Calculated properties

LDA run on Ag10InSn (C2/m), (001) in-plane biaxial strain of +3% finished: density of states N(E) averaged over approximately E_F ± 0.4 eV = 0.271 states/eV per atom
SCAN+rVV10 run on WTa3Se4Te4 (P3m1) finished: density of states N(E) averaged over approximately E_F ± 0.4 eV = 0.615 states/eV per atom
MS-PBEl run on YMn2Al2C (P4/mmm) finished: density of states N(E) averaged over approximately E_F ± 0.4 eV = 0.398 states/eV per atom, DOS spin polarization near E_F = -24.39 %, max. atomic spin moment m_s = 1.347 μ_B
PBEsol run on Au8SeF6 (R-3), same cell size and shape as Au8SF6 finished: density of states N(E) averaged over approximately E_F ± 0.4 eV = 0.206 states/eV per atom
LDA (VWN) run on Pt3Ga (Fmmm) finished: density of states N(E) averaged over approximately E_F ± 0.4 eV = 0.869 states/eV per atom
SOGGA11 run on CsCl-type RuSi finished: density of states N(E) averaged over approximately E_F ± 0.4 eV = 0.159 states/eV per atom
OFR2 run on W2Ti2S7Se (P3m1), +3% biaxial strain in the (0001) plane, other dimensions held finished: density of states N(E) averaged over approximately E_F ± 0.4 eV = 0.307 states/eV per atom
optB88-vdW run on CaInSn4 (C2/m) finished: density of states N(E) averaged over approximately E_F ± 0.4 eV = 0.461 states/eV per atom
PBEsol run on Pt3S2SeOTe2 (Cm) finished: density of states N(E) averaged over approximately E_F ± 0.4 eV = 0.236 states/eV per atom, arithmetic mean of the Voigt and Reuss shear moduli = 32.52 GPa, Young's modulus E in the Hill approximation = 80.53 GPa, highest phonon frequency at q = 0 for the cell used in the calculation = 364.5 1/cm, E_mix (ref. Pt3S2Se2Te2 and Pt3S2O2Te2, both Cm) = 15.40 meV atom⁻¹, Poisson's ratio (Hill) = 0.238
HSE06 run on PtGe (Imm2) finished: density of states N(E) averaged over approximately E_F ± 0.4 eV = 0.334 states/eV per atom
HSE06 run on MnSnNi10 (C2/m) (remark: doubtful: the cell isn't fully relaxed) finished: density of states N(E) averaged over approximately E_F ± 0.4 eV = 0.265 states/eV per atom, DOS spin polarization near E_F = -17.85 %, max. atomic spin moment m_s = 4.058 μ_B
HSE06+D3(BJ) run on Ta2AgCl12 (P-1) finished: density of states N(E) averaged over approximately E_F ± 0.4 eV = 0.184 states/eV per atom
r2SCAN run on V6Mo3MnCr2 (Cmmm) finished: density of states N(E) averaged over approximately E_F ± 0.4 eV = 0.761 states/eV per atom, arithmetic mean of the Voigt and Reuss shear moduli = 72.87 GPa, Young's modulus E in the Hill approximation = 198.3 GPa, highest phonon frequency at q = 0 for the cell used in the calculation = 338.2 1/cm, E_mix (ref. V2MoCr and V2MoMn, both P4/mmm) = -6.126 meV atom⁻¹, Poisson's ratio (Hill) = 0.361
PBEsol run on NiIn2 (I4/mcm) finished: density of states N(E) averaged over approximately E_F ± 0.4 eV = 0.493 states/eV per atom
LDA run on CaGa2 (P6_3/mmc) finished: density of states N(E) averaged over approximately E_F ± 0.4 eV = 0.156 states/eV per atom
PBEsol run on La6Zn4AlGa (I4/mmm) finished: density of states N(E) averaged over approximately E_F ± 0.4 eV = 0.886 states/eV per atom, arithmetic mean of the Voigt and Reuss shear moduli = 26.40 GPa, Young's modulus E in the Hill approximation = 67.91 GPa, highest phonon frequency at q = 0 for the cell used in the calculation = 216.1 1/cm, E_mix (ref. La3Zn2Ga and La3Zn2Al, both P4/mmm) = 2.037 meV atom⁻¹, Poisson's ratio (Hill) = 0.286